Computed values

[r²SCAN] Hf3Mo3As2P [P-62m]: size of the Mo NMR quadrupolar coupling CQ = 1.90 MHz, highest Mo NQR frequency = 0.546 MHz, principal EFG component Vzz at the As site = -4.58 ×10²¹ V/m², EFG asymmetry parameter η at the As site = 0.00, size of the As NMR quadrupolar coupling CQ = 34.5 MHz, highest As NQR frequency = 17.2 MHz
[r2SCAN+U] BaMn2FeSi2O9 [C2]: Weiss constant θ = -130 K
[r2SCAN+rVV10] Yb4As3 [I-43d]: Yb–As nearest-neighbor distance = 2.88 Å
[r2SCAN+U] BaNiIrO6 [P312]: largest sphere-integrated spin magnetisation = 1.05 μB
[r2SCAN+U+rVV10] Cs2VCl4 [I4/mmm]: hole effective mass in the ab plane = 19 m_e
[r²SCAN] lime (CaO): ratio of bulk modulus to shear modulus = 1.43, longitudinal sound velocity = 8.19 km/s, transverse acoustic velocity = 4.93 km/s, vm = 5.45 km/s, θD = 677 K, κ_min = 1.7 W/m·K [expt.: longitudinal speed of sound 8.12 km/s (298 K), transverse speed of sound 4.88 km/s (rock salt, polycrystal), Debye temperature 674.9 K (rock salt, single crystal, 298 K, from elastic constants, Hill average from single-crystal constants)]
[r2SCAN+rVV10] UP2S7 [Fddd]: principal EFG component Vzz at the P site = -2.82 ×10²¹ V/m², EFG asymmetry parameter η at the P site = 0.93
[r²SCAN] SrLa2Fe6Si6 [I4/mmm]: electron occupation of the 3p subshell per silicon atom = 3.2, EF-referenced center of mass of the occupied Si 3p partial DOS = -2.90 eV
[r2SCAN shifted to the HSE06 gap] CuVS2 [R3m]: real part of the refractive index at 589 nm with the electric field perpendicular to c = 3.51, refractive index nc at 589 nm = 3.95
[r2SCAN+U] Na4CrO4 [P-1]: modulus of rigidity = 29.1 GPa, Young's modulus = 75.0 GPa, Poisson's coefficient ν = 0.29, density = 2.85 g/cm3, bulk modulus = 58.9 GPa, universal anisotropy factor AU = 0.39
[r²SCAN] ZrNbRu2 [P4/mmm]: mean imaginary dielectric constant ε₂ due to interband transitions at wavelengths of 800 to 2500 nm = 35
[r²SCAN] La2Ag [I4/mcm]: spectral position of the reflectivity minimum = 600 nm, dip reflectance = 68 %
[r²SCAN] Cr2Rh8Zn [C2/m]: volume = 13.6 Å³ per atom
[r²SCAN] Mg2NiIrGe2 [Ibam]: average Bader charge of Mg = 1.60 e, average Bader charge of Ni = -0.35 e, average Bader charge of Ir = -1.32 e, average Bader charge of Ge = -0.76 e
[r²SCAN] Co3FeS4 [P-43m]: bulk modulus B0 = 45 GPa
[r2SCAN+U] CuGaCrO4 [P4122]: size of the Ga NMR quadrupolar coupling CQ = 10.4 MHz, highest Ga NQR frequency = 5.51 MHz, principal EFG component Vzz at the Cr site = -1.18 ×10²¹ V/m², EFG asymmetry parameter η at the Cr site = 0.67, size of the Cr NMR quadrupolar coupling CQ = 4.28 MHz, highest Cr NQR frequency = 2.29 MHz
[r²SCAN] SrAgGa4 [Cmcm]: average Bader charge of Sr = 1.33 e, average Bader charge of Ag = -0.62 e, average Bader charge of Ga = -0.18 e
[r²SCAN] BaZn4 [I4/mmm]: mean Bader basin volume V_Bader of Ba = 27.1 Å^3, mean Bader basin volume V_Bader of Zn = 20.8 Å^3
[r²SCAN] Tb4CoCd [F-43m]: elastic constant C11 = 92.2 GPa, elastic constant C12 = 43.9 GPa, elastic constant C44 = 28.7 GPa
[r²SCAN] BaCu4SbAs2 [P4/mmm]: electron occupation of the 5p subshell per antimony atom = 3.9, EF-referenced center of mass of the occupied Sb 5p partial DOS = -3.68 eV, electron occupation of the 4s subshell per arsenic atom = 1.7, EF-referenced center of mass of the occupied As 4s partial DOS = -11.02 eV, electron occupation of the 4p subshell per arsenic atom = 4.4, EF-referenced center of mass of the occupied As 4p partial DOS = -2.95 eV
[r²SCAN] ordered Cu2Sn0.5Ge0.5 [Cmcm]: ωp = 6.54 eV, RMS Fermi velocity = 8.69 ×10⁵ m/s, resistivity–mean free path product (ρλ) = 10.5 ×10⁻¹⁶ Ω m², smallest intraband plasma frequency = 5.44 eV, max. plasma freq. = 7.33 eV, ρ × λ (best axis) = 8.80 ×10⁻¹⁶ Ω m²
[r²SCAN] MnCoRuGe [F-43m]: imaginary part of the dielectric constant due to interband transitions at 3 eV = 25, imaginary part of the dielectric constant due to interband transitions at 5 eV = 9.6
[r²SCAN] Sn5As4S [I4/mmm]: elastic constant C11 = 120 GPa, elastic constant C12 = 58.3 GPa, elastic constant C13 = 31.1 GPa, elastic constant C33 = 135 GPa, elastic constant C44 = 25.3 GPa, elastic constant C66 = 57.2 GPa
[r²SCAN] Ni3ZnSi5 [C2/c]: R at λ = 450 nm = 50 %, R at λ = 550 nm = 39 %, R at λ = 633 nm = 32 %, R at λ = 650 nm = 32 %